SiH<sub>3</sub>OH* fragmentation step giving SiH<sub>3</sub>* + OH* on an Ru(0001) slab by RPBE//rev-vdW-DF2 (remark: it probably has a faster way to split; only an estimate, as no saddle converged; a reactant or product has no intact minimum) -> energy of the activated complex relative to the reactant in the gas phase -0.80 eV
Mo(C<sub>6</sub>H<sub>6</sub>)<sub>2</sub>* dissociation into Mo(C<sub>6</sub>H<sub>6</sub>)* and C<sub>6</sub>H<sub>6</sub>* on H-precovered Mo(110) (11.4 H/nm²), 1.75 nm² surface supercell by RPBE//rev-vdW-DF2 (remark: any barrier to entering the layer is left out; DFT didn't follow the whole path) -> energy of the activated complex relative to the reactant in the gas phase 1.52 eV
reaction Rh(C2H4)2(Cp)* → Rh(C2H4)(Cp)* + C2H4* on Rh(111) precovered with 10.2 O per nm², 1.57 nm² surface supercell by RPBE//rev-vdW-DF2 (remark: any barrier to entering the layer is left out) -> energy of the activated complex relative to the reactant in the gas phase 0.94 eV
elementary step SiH<sub>3</sub>Cl* + * → SiH<sub>3</sub>* + Cl* on C54-TiSi<sub>2</sub>(111) with Si termination by optB88-vdW//rev-vdW-DF2 (remark: the same calculation in rev-vdW-DF2 missed its lab check) -> energy of the activated complex relative to the reactant in the gas phase 0.02 eV
the reaction Ni(EtCp)2* → Ni(cyclo[C(CHCH3)CHCHCHCH])(EtCp)* + H* on Al/Ni-terminated NiAl(110) by RPBE//rev-vdW-DF2 -> energy of the activated complex relative to the reactant in the gas phase 1.39 eV
reaction HI* → H* + I* on Al-terminated θ-CuAl2(001) precovered with 13.7 O per nm², 1.46 nm² surface supercell by RPBE//rev-vdW-DF2 (remark: the layer has a lower arrangement that the search missed; the barrier may be far too high, as the path may not begin at the reactant's lowest pose; the saddle has no imaginary mode on a rigid slab; the surface itself rearranges; counts from the reactant's rearranged layer; the top may be too high, as its layer is in a higher form than the reactant's; may include a further rebuilding of the surface; the saddle is mainly another motion than the bond's breaking) -> energy of the activated complex relative to the reactant in the gas phase 1.99 eV
reaction H2* → 2 H* on Si-terminated tetragonal MoSi2(112) precovered with 16.9 F per nm², 1.24 nm² surface supercell by r2SCAN+rVV10//rev-vdW-DF2 (remark: the same calculation in rev-vdW-DF2 missed its lab check on clean surfaces' barriers; the barrier may be too high, as the path starts above the reactants' lowest state; the surface itself rearranges; the layer rearranges into a higher form than its reference, and a lower one may exist; may include a further rebuilding of the surface; the saddle is mainly another motion than the bond's breaking) -> energy of the activated complex relative to the reactant in the gas phase 1.18 eV
CH<sub>3</sub>CH(CH<sub>3</sub>)OH* → CH<sub>3</sub>CH(CH<sub>3</sub>)O* + H* on Ir(111) precovered with 11.6 F/nm², 1.03 nm² surface supercell by optB88-vdW//rev-vdW-DF2 (remark: the same calculation in rev-vdW-DF2 missed its lab check on clean surfaces' barriers; any barrier to entering the layer is left out) -> energy of the activated complex relative to the reactant in the gas phase -0.93 eV